Simulation summary

Formula	Space group	Method	Result
La3CuSi2	Pnma	DFT (r2SCAN)	mean Bader charge (La) 1.27 e; mean Bader charge (Cu) -0.62 e; mean Bader charge (Si) -1.60 e
Cu2KCs2Cl6	C2/m, #12	r2SCAN+U+rVV10	mean Bader charge (Cs) 0.88 e; mean Bader charge (K) 0.85 e; mean Bader charge (Cu) 0.75 e; mean Bader charge (Cl) -0.69 e